Simulation summary

When P trapped at a vacancy of Ti in TiAl in P4/mmm (7 Ti and 5 Al around P, with one Al hop giving V_Al + Al_Ti) is calculated with r2SCAN meta-GGA (remark: not checked against measurements; run without spin, though r2SCAN would give the crystal moments), the vacancy trapping energy of interstitial phosphorus neglecting zero-point energy (positive when trapping is favorable) is 3.37 eV and the interstitial P–vacancy binding energy including zero-point energy (positive = attractive) is 3.42 eV.